Relaxed structures from a DFT study of the gas-phase ligand exchange MoH2(EtCp)2 + SiH2Cl2 → MoH(EtCp)2Cl + SiH3Cl

They can include metastable forms and fragments. Learned potentials proposed many of the starting structures.

The products' complex (14 C, 2 Cl, 22 H, 1 Mo and 1 Si atoms, singlet), relaxed in ωB97X-D3(BJ):
40
pbc="F F F"
Mo -0.601 0.825 -0.648
C 2.829 0.233 1.318
H 2.389 -0.577 0.716
H 3.471 -0.221 2.088
H 3.476 0.835 0.66
C 1.736 1.079 1.963
H 2.198 1.874 2.576
H 1.142 0.467 2.657
C 0.801 1.759 0.999
C 1.117 2.249 -0.304
H 2.078 2.15 -0.803
C -0.024 2.966 -0.796
H -0.065 3.527 -1.726
C -1.072 2.883 0.174
H -2.056 3.343 0.129
C -0.538 2.137 1.267
H -1.09 1.848 2.158
C -0.47 -3.235 -0.741
H 0.078 -4.15 -0.473
H -1.419 -3.542 -1.208
H -0.712 -2.688 0.182
C 0.359 -2.366 -1.682
H 0.535 -2.904 -2.631
H 1.352 -2.17 -1.25
C -0.283 -1.047 -2.025
C -1.667 -0.744 -2.019
H -2.441 -1.395 -1.622
C -1.887 0.573 -2.508
H -2.853 1.053 -2.648
C -0.596 1.095 -2.85
H -0.404 2.051 -3.329
C 0.395 0.111 -2.526
H 1.467 0.185 -2.698
H -0.108 -1.601 2.123
H 0.291 -0.338 0.114
Cl -0.244 -2.351 4.85
Si -1.128 -1.458 3.175
H -2.366 -2.224 2.943
H -1.351 -0.062 3.598
Cl -2.339 -0.168 0.799
